Computed values

- Zn$_{2}$Ba [C2/c], r2SCAN structure, axes c < b < a: PBEsol + Boltzmann transport with a constant mean free path (remark: not checked against measurements; in the main functional it relaxed into a higher symmetry) transverse orbital magnetoresistance Δρ/ρ at Bλ = 100 T nm (averaged over three axes) 3.8 %, transverse orbital magnetoresistance Δρ/ρ at Bλ = 1000 T nm (averaged over three axes) 84 %, longitudinal orbital magnetoresistance Δρ/ρ at Bℓ = 100 T nm, averaged over three axes 1.9 %, longitudinal orbital magnetoresistance Δρ/ρ at Bℓ = 1000 T nm, averaged over three axes 28 %
- dissociative electron attachment to gas-phase Zr(SH)$_{3}$ forming SH⁻ and Zr(SH)$_{2}$: r2SCAN-D4//ωB97X-D3(BJ) (remark: not checked against measurements; a ground state's spin is unsure) thermodynamic threshold (T = 0 K) 1.75 eV
- sulfur substituted for one ruthenium atom 0.2 Å beneath the CsCl-type RuSi(110) surface terminated by both ruthenium and silicon, S relaxes off the site: RPBE on rescaled rev-vdW-DF2 geometries (remark: the same calculation in rev-vdW-DF2 missed its lab check on pure metals) formation energy of substitutional S on the Ru site relative to H$_{2}$S(g) − H$_{2}$(g) and Ru(s) 0.70 eV, segregation energy ΔE$_{seg}$ referenced to a like site 4.2 Å beneath the surface (negative values favour this site) -3.88 eV
- amorphous GaZnO_x (Ga/Zn = 5/1), O atom (bonded to 3 Ga; 1.99 Å from the defect) at interstitial H (charge -1; as a hydroxyl; nearest metals Ga at 2.3 Å, Ga at 2.4 Å, Ga at 2.4 Å, Ga at 2.9 Å and Ga at 3.0 Å): DFT (r2SCAN) (remark: not checked against measurements; a learned potential made the glass; metals trap two of the electrons, and in HSE06 such forms are almost never as stable as charge +1; without the cell's charged background, about 0.2 eV higher per unit of positive charge; with the core hole its sign may differ) O 1s binding energy shift without final-state effects, relative to the O average in the defect-free film -0.51 eV, change in the atom's initial-state O 1s binding energy on introducing the defect -0.78 eV
- isolated Ti adatom on Cu(111) under 1.5% biaxial tensile strain: r2SCAN+rVV10 minimum adatom–Cu distance at the TS of the lowest-barrier hop 2.42 Å, height above the topmost atom of the clean surface at the saddle point of the lowest-barrier hop 1.91 Å, Bader charge at the saddle point for the most favorable hop 0.96 e, magnitude of the Hirshfeld atomic spin population N↑ − N↓ of the adatom at the easiest hop's saddle point 1.90 μB
- single gas-phase pair of neutral Sc and Kr atoms, lowest electronic state found, relative to the separate atoms: scalar-relativistic r2SCAN (remark: not checked against measurements) pair potential V(r) at r = 1.2 Å 63.64 eV, pair potential V(r) at r = 1.3 Å 44.10 eV, pair potential V(r) at r = 1.4 Å 30.79 eV, pair potential V(r) at r = 1.5 Å 21.56 eV, pair potential V(r) at r = 1.6 Å 15.08 eV, pair potential V(r) at r = 1.8 Å 7.315 eV
- Br substituting for one Co atom at a depth of 3.8 Å in Si-terminated CoSi$_{2}$(111): r2SCAN+rVV10 on rescaled rev-vdW-DF2 geometries (remark: the same calculation in rev-vdW-DF2 missed its lab check on pure metals; the thin clean slab is slightly more stable with its upper planes slid) substitutional defect formation energy E$_{f}$ (Br source: gaseous HBr − ½ H$_{2}$, Co sink: ferromagnetic solid Co) 4.10 eV
- HF attack on Si(OH)$_{3}$-CH$_{2}$SiH$_{3}$ (a cluster representing SiC or SiCO) in water leading to Si–C cleavage, 1 further explicit water, etchant at 1 mol/L, dissociative path: DLPNO-CCSD(T)/CBS//B3LYP-D4 plus ωB97M-V/SMD solvation (remark: this method missed its lab check) activation free energy at 25 °C (largest rise from the reactants or any earlier minimum) 175.3 kJ/mol, log10 k (Eyring, per bond, k in s⁻¹, 25 °C, 1 M etchant) -17.9
- amorphous SiOCN with 11% H (modelled as Si40O40N18C10H14), reaction Si-N + H2 → Si-H + H-N of one molecule with one Si-N bond, at one 1.75 Å bond picked for a low product, with the attacked Si bonded to 2 O and 2 N, and the leaving N to 3 Si at angles of 125° and 126° to the bond: rev-vdW-DF2 on r2SCAN+rVV10 geometries (remark: barely checked against measurements; the glass is a bond-switching model; probably about 0.2 eV too low, to judge by coupled cluster on molecules) ΔE‡ (relative to the separated gas molecule and glass) 2.28 eV, barrier to reaction from the molecule's energetically most favourable state beside the bond 2.44 eV
- polar dissociation of an isolated NiOBr molecule to NiBr⁺ and O⁻ by electron impact: r2SCAN-D4//ωB97X-D3(BJ) (remark: not checked against measurements; a ground state's spin is unsure) thermodynamic threshold (T = 0 K) 11.24 eV
- one Ta atom on a free-standing trigonal-prismatic (1H) MoTe$_{2}$ monolayer missing one Te atom from its upper face, where it lands from above: r2SCAN+rVV10 electrons lost by Ta according to Bader charge analysis 0.72 e, Hirshfeld magnetic moment of Ta 0.07 μB, M$_{tot}$ 1 μB, shortest Ta–Mo interatomic distance 2.55 Å
- single gas-phase pair of neutral O and Xe atoms, lowest electronic state found, relative to the separate atoms: scalar-relativistic Hartree-Fock (remark: not checked against measurements) pair potential V(r) at r = 1.1 Å 46.47 eV, pair potential V(r) at r = 1.2 Å 28.02 eV, pair potential V(r) at r = 1.3 Å 16.97 eV, pair potential V(r) at r = 1.4 Å 10.50 eV, pair potential V(r) at r = 1.5 Å 6.823 eV, pair potential V(r) at r = 1.6 Å 4.831 eV
- 4H-silicon carbide, Ti$_{Si}$-V$_{C}$ complex, 4H polytype, charge -1, spin 1/2, on the hexagonal site of C and the quasi-cubic site of Si, about Cs symmetry, nucleus: Si with 4 C at 1.88 to 1.89 Å, 5.18 Å from the atom with the most spin, mean of 2 alike: hybrid DFT (HSE06) (remark: the isotropic part lacks core polarization) ²⁹Si A-tensor principal component of least magnitude -24.9 MHz, median-magnitude eigenvalue of A(²⁹Si) -25.5 MHz, ²⁹Si principal hyperfine coupling constant of largest magnitude -34.7 MHz
- layered hexagonal phase of AlN containing zinc at 4.17% and silicon at 4.17% of the cation sites, constrained to stay flat, stress-free, one quasi-random Al44Zn2Si2N48 cell: DFT-LDA (remark: not checked against measurements) a 3.272 Å, lattice parameter c 4.123 Å
- amorphous In-Ga-Zn oxide (In:Ga:Zn = 3:2:1), interstitial H (charge +1): DFT (r2SCAN) (remark: not checked against measurements; a learned potential made the glass; without the cell's charged background, about 0.2 eV higher per unit of positive charge; with the core hole its sign may differ; some sites include a lasting rearrangement of the glass) initial-state O 1s BE shift (avg. over non-OH O within 4 Å of the defect vs. same atoms without it, avg. of 8 sites) 0.10 eV, initial-state O 1s ⟨E$_{B}$(with defect) − E$_{B}$(without defect)⟩ over the same non-OH O atoms within 4 Å of the defect (minimum of 8 sites) -0.10 eV, initial-state ΔE$_{B}$(O 1s) (mean for non-hydroxyl O within 4 Å of the defect, referenced to the same atoms in the defect-free cell, highest of 8 sites) 0.16 eV
- loss of neutral PH$_{3}$ on electron ionization of gas-phase W(PH$_{3}$) to leave W⁺ and 2 free electrons: ωB97M-V//ωB97X-D3(BJ) (remark: not checked against measurements; a ground state's spin is unsure; the neutral has a lower form) thermodynamic threshold (T = 0 K) 8.55 eV
- Ti3 cluster adsorbed on clean InP(110), lowest form found, including any reaction with the surface: rev-vdW-DF2 (remark: the same calculation in r2SCAN+rVV10 missed its lab check; may include a change of the surface itself; an atom lies within the surface; it reacts with the surface, and a lower structure may well be missing) binding energy per atom relative to isolated adatoms (positive = bound) 0.80 eV, E$_{form}$ per atom (vs. bulk metal) -0.20 eV, mean adsorption energy per atom relative to free atoms (positive = exothermic) 5.58 eV
- Si(111), with one H on each top Si atom, etch step (*Si)3SiH + HF(g) + H2O(g) → (*Si)3SiF + H2(g) + H2O(g) (HF replacing H, with H2O as the proton's relay), 1.15 nm² cell: r2SCAN+rVV10 Si-F separation at the saddle point (bond formed in the reaction) 1.82 Å, O-H separation at the saddle point (bond formed in the reaction) 1.02 Å, H-H distance at the transition state (a bond that the reaction forms) 1.18 Å, fluorine-hydrogen distance in the transition-state geometry, for the bond that breaks 1.52 Å, oxygen-hydrogen distance in the transition-state geometry, for the bond that breaks 1.10 Å, silicon-hydrogen distance in the transition-state geometry, for the bond that breaks 1.62 Å
- V_O-2H complex in a-InZnO with In:Zn = 5:1, 7 sampled sites that can trap electrons, Fermi level at the conduction band minimum: DD-PBE0 (remark: a learned potential made the glass; not checked against measurements) percentage of sites whose stable charge state is +2 100 %
- wz-AlN with a cation-site Er concentration of 50%, stress-free, one quasi-random Al24Er24N48 cell, lowest unconstrained path found for polarization reversal in 48 formula units: DFT (PBEsol) (remark: not checked against measurements) ferroelectric switching energy barrier 38.3 meV per formula unit
- surface reaction Al(C$_{2}$H$_{5}$)$_{3}$(ads) + ScI$_{3}$(ads) → Al(C$_{2}$H$_{5}$)$_{3}$I(ads) + ScI$_{2}$(ads) on Al/Sc-terminated Al$_{3}$Sc(111): rev-vdW-DF2 (remark: this method puts whole depositions too far uphill) energy of reaction with all species adsorbed separately 1.07 eV
- germanium, O$_{Ge}$, at the measured lattice, charge 0, C2v symmetry, local vibrational mode: the highest of 2, an asymmetric Ge-O-Ge stretch: RPBE harmonic frequency calculated in the 64-atom host supercell with one k-point 509 cm^-1
- a-InGaZnO$_{4}$ (low density, 5.24 g/cc), In atom (bonded to 6 O; 2.69 Å from the defect) at an O vacancy (charge +2; the missing O was bonded to 1 In and 2 Ga; nearest metals Ga at 1.9 Å, Ga at 2.2 Å, In at 2.7 Å, Ga at 3.2 Å and Zn at 3.5 Å): DFT (r2SCAN) (remark: such values missed their lab check, which had only other elements; a learned potential made the glass) C_Q(¹¹⁵In) 314 MHz, η (EFG) 0.53
- (021)-oriented zirconium disilicide surface [Cmcm], outer planes as cut: Si/Si/Si/Si at depths of 0.0/0.4/1.3/1.6 Å, axes: 3.7 × 14.8 × 3.7 Å: rev-vdW-DF2 (remark: not checked against measurements; the surface reconstructs far from this termination) work function Φ 4.9 eV; vs experimental value: ZrSi2 (Cmcm): work function = 3.95 eV
- reaction Ta(N(CH3)2)4N* → Ta(N(CH3)2)3N* + N(CH3)2* on N-terminated ε-TaN(10-11): r2SCAN+rVV10//rev-vdW-DF2 (remark: the same calculation in rev-vdW-DF2 missed its lab check; no saddle, as the path falls straight to the products) E$_{a}$ along the proposed path (from the adsorbed reactant) 0.08 eV
- amorphous InGaO_x (In/Ga = 1/1), Ga atom (bonded to 4 O; 4.00 Å from the defect) at an O vacancy holding one H (charge -1; as H on metal; the missing O was bonded to 1 In and 2 Ga; nearest metals Ga at 1.9 Å, Ga at 2.0 Å, In at 2.2 Å, In at 3.1 Å and Ga at 3.2 Å): HSE06 on r2SCAN geometries (remark: such values missed their lab check; a learned potential made the glass; it may ionize in a larger cell; metals trap two of the electrons, and in HSE06 such forms are almost never as stable as charge +1) ⁷¹Ga quadrupole coupling C_Q (eQV_zz/h) 29.7 MHz
- h-BN monolayer, free-standing, with a 21.8° tilt grain boundary of 5- and 7-membered rings with like-atom B-B bonds, and one Mn atom, where it lands from above: r2SCAN+rVV10 electrons lost by Mn according to Bader charge analysis 0.51 e, Hirshfeld magnetic moment of Mn 5.29 μB, M$_{tot}$ 5 μB, shortest Mn–N interatomic distance 2.41 Å, shortest Mn–B interatomic distance 2.42 Å
- Al-doped HfO2/SiO2 on Si(001), O atom (bonded to 1 Al at 1.81 Å and 2 Hf at 1.99 to 2.16 Å; 0.8 Å into the amorphous HfO2 from the SiO2/HfO2 interface nearest the channel's lower face) in a stack: HSE06 ΔSCF (remark: atoms' shifts narrowly missed their lab check; one small model of the interface; includes this model's interface dipole) O 1s core-level shift (CLS) from the average BE inside the amorphous SiO$_{2}$ covering the channel's upper face -0.75 eV
- low quartz (silica), Mg$_{Si}$-P$_{Si}$ complex, charge 0, spin 1/2, about C1 symmetry, nucleus: O with 1 Si at 1.58 Å and 1 Mg at 1.86 Å, 2.81 Å from the atom with the most spin: r2SCAN on HSE06 geometries (remark: HSE06, which gave the structure, may spread the hole too far; in a test radical the isotropic part was over 25% off the all-electron value) ¹⁷O A$_{iso}$ -27.5 MHz, A$_{dip}$(¹⁷O) (A∥ = A$_{iso}$ + 2A_dip) -30.5 MHz
- a single W adatom on Ta(110) with Co in a quarter of its top layer: DFT (PBEsol) (remark: the added element's arrangement is assumed) minimum adatom–Ta distance at the TS of the lowest-barrier hop 2.38 Å, height above the topmost atom of the clean surface at the saddle point of the lowest-barrier hop 1.84 Å, Bader charge at the saddle point for the most favorable hop -0.42 e, magnitude of the Hirshfeld atomic spin population N↑ − N↓ of the adatom at the easiest hop's saddle point 0.00 μB
- α-Ga2O3 [R-3c], interstitial N: r2SCAN with HSE06 band edges (remark: a lower state may be missing; a further charge may be stable) highest thermodynamically stable charge state 5 e, lower limit of the stable charge states -1 e
- polar o-ZrO$_{2}$ with 6.25% of the cations replaced by Ce, (111) film at 0% biaxial strain, one quasi-random Zr30Ce2O64 cell: DFT (r2SCAN) (remark: not checked against measurements) calculated band gap (counting any defect levels) 2.3 eV